DFT results

At the ωB97X-D3(BJ) level, the gas-phase oxidative addition Rh(hfac)(CO)2 + N2H4 → Rh(hfac)(NH2)2(CO)2 (hfac: hexafluoroacetylacetonate) (remark: spin-contaminated) shows an activation entropy at 298 K and 1 bar relative to the separated reactants on the singlet surface of -159.2 J/(mol K) and a ΔZPE‡ (singlet, relative to separated reactants) of -6.7 kJ mol⁻¹.

At the r²SCAN ΔSCF on HSE06 geometries level, an O atom (bonded to 2 Al at 1.84 to 2.14 Å, 1 Hf at 2.22 Å and 1 Zr at 2.32 Å; 2.2 Å from the defect's centre; 0.1 Å into the amorphous Al2O3 from the interface) at an O vacancy (charge +2; at the interface) in a stack of amorphous Al2O3 with an orthorhombic Hf0.5Zr0.5O2(100) overlayer (remark: atoms' shifts narrowly missed their lab check; one small model of the interface; the alloy is an ordered stand-in; includes this model's interface dipole) shows an O 1s BE shift with respect to the mean line of pristine o-Hf0.5Zr0.5O2 of 0.95 eV.

According to r²SCAN with semicore states, a Zn atom (bonded to 4 O at 1.93 to 2.01 Å) in a-InGaZnO4 obtained at a quenching rate of 3 K ps⁻¹ (no defects, quench #6) (remark: such values missed their lab check; a learned potential made the glass) has a nuclear quadrupole coupling constant C_Q of ⁶⁷Zn of 13.7 MHz.

At the harmonic transition-state theory on optB88-vdW//rev-vdW-DF2 level, the reaction AlCpI2* → AlI2* + (Cp)* on Al/Rh-terminated RhAl(110) (remark: the same calculation in rev-vdW-DF2 missed its lab check on barriers; an adsorbate's ring lies on the surface, and has nearly left its metal; the barrier may be far too high, as the path may not begin at the reactant's lowest pose; only an estimate, as no saddle converged) shows a log10 of the forward rate constant in s⁻¹ at 200 °C of 9.1, a log10 of the forward rate constant in s⁻¹ at 300 °C of 9.7 and a log10 of the forward rate constant in s⁻¹ at 400 °C of 10.1.